DFT-r2SCAN gives the neutral Si vacancy (V_Si) (next to 2 Si and 2 Sn) in SnGeSi₄ (space group No. 44) (30-atom cell, from the pure elements) (remark: doubtful: it includes the strain energy of another functional's geometry) a defect formation energy of 2.01 eV.
DFT-PBEsol predicts that a two-dimensional (2D) nanosheet of Sb₃Ga₃Se₆Te₂S has a mean distance to the nearest neighbour of 2.657 Å, a height between the outermost atoms of 6.657 Å, a lattice constant a of 6.707 Å, a mean distance from Te to its 3 nearest neighbours of 2.937 Å and a mean distance from S to its 3 nearest neighbours of 2.605 Å.
PBE+D3(BJ) gives zirconium ditelluride (ZrTe₂) (space group No. 164) a volume of 28.4 Å³ per atom.
DFT-PBEsol predicts that SiGeO₄ (space group No. 65) has a shear modulus (Hill average) of 166.5 GPa and a Young's modulus (Hill average) of 412.0 GPa.
DFT-r2SCAN predicts that Ge substituting for Si (next to 2 Hf, 6 Si, 1 Ti and 3 W) in TiW2HfSi4 (space group Pmm2) (6.25% Ge) (remark: doubtful: the cells may differ in a second way, such as a distortion that only some of them made, so their differences needn't come from the stated change) has a density of states within about 0.4 eV of the Fermi level of 0.492 states/eV per atom.
DFT-r2SCAN predicts that the Ag₂HgSiTe₄(100) surface (space group No. 121) (15.7 Å film) has a mean distance to the nearest neighbour of 2.614 Å, a distance between the film's outermost nuclei of 15.98 Å and a shortest distance between two atoms of 2.463 Å.
DFT-r2SCAN predicts that an Al atom occupying a Si lattice site (Al_Si) (site 9 of 9) in GeSi₉ (space group No. 160) (1 in 36) (remark: doubtful) has a net spin moment of the cell of 0.467 μB and a largest spin moment on one atom of 0.028 μB.
DFT (LDA) predicts that the InAlN₂(100) surface (space group No. 31) (6.6 Å film) has an ionization potential of 5.86 eV.